Computed values

Pd6MgIn in Cmmm by r2SCAN → mean atomic volume 15.7 A^3/atom
Os$_{6}$Ti$_{2}$TaMg$_{3}$ in Cmmm, orthorhombic by r2SCAN → mean atomic volume 15.0 A^3/atom